Simulation summary

Formula	Symmetry	Functional	Strong optical absorption onset E_onset at 10 μm⁻¹ [eV]	Reflectivity R(λ = 589 nm) [%]	Refractive index at 589 nm	k at 589 nm	Refractive index at 193 nm	k at 193 nm
Cs2Al2Se3S	Pm	mBEEF	4.585	10.66	1.970	0.000	2.425	1.216